First-principles data

Within SevenNet-0 (machine-learned potential), InScRbCsF6 (F-43m, #216) (remark: doubtful: the cell and its end members may not have kept one structure) is found to have an E_mix (ref. Cs2ScInF6 and Rb2ScInF6, both Fm-3m) of 0.285 meV/atom.